crystal; symmetry; case; functional; result
Pb4Cu(SO4)2(OH)6; P-1; -; r²SCAN; enthalpy of formation -1.31 eV per atom
AgSiP; R3m; -; r²SCAN; specific heat cv at 298 K 0.383 J/g·K
CaSeO4; Cmce; at 300 K; r²SCAN; "50% thermal conductivity accumulation frequency at 100 nm grain size 71 cm^-1; 90% thermal conductivity accumulation frequency at 100 nm grain size 197 cm^-1"
Na2TiCl4; Pbam; -; r²SCAN+U; specific heat cv at 298 K 0.702 J/g·K
Zr4Ni2N; Fd-3m; -; r²SCAN; "mean on-site interatomic force constant (IFC) for Zr 179 N/m; mean on-site interatomic force constant (IFC) for Ni 70 N/m; mean on-site interatomic force constant (IFC) for N 196 N/m"
Na2Zn2Si2O7; Ama2; T = 600 K; r²SCAN; "a-axis lattice thermal conductivity 1.6 W/(m·K); b-direction phonon thermal conductivity kph 1.3 W/(m·K); κL along c 1.6 W/(m·K)"
BaBiSbO6; P-31c; -; r²SCAN; volume per atom 16.6 Å3/atom
scheelite CaCrO4; -; -; r²SCAN; specific heat cv at 298 K 0.700 J/g·K
Ba2ScO3F; I4mm; -; r²SCAN; volume per atom 16.6 Å3/atom
HgBeTe2; Pna2_1; -; r²SCAN+rVV10 and r²SCAN; "main Raman peak position 133 cm^-1; area percentage of the strongest Raman peak 21; Raman efficiency of the strongest peak 3100 ×10⁻⁹ per cm per sr; combined scattering efficiency of all Raman-active modes 14000 ×10⁻⁹ per cm per sr; average high-frequency dielectric constant ε∞ 9.19"
RuP2O7; P-1; -; r²SCAN; "highest phonon frequency ω_max 1207 cm^-1; mean phonon frequency 523 cm^-1; Debye temperature from the first moment of the phonon density of states 1004 K; widest gap in the phonon density of states 136 cm^-1; ZPVE 97.4 meV atom⁻¹; specific heat cv at 298 K 0.563 J/g·K"
RuN2; Pnnm; at 300 K; r²SCAN; "median mean free path Λ of thermal energy carriers 71 nm; median group velocity of heat-carrying phonons 4.1 km s⁻¹; median phonon lifetime (heat-carrying modes) 16 ps"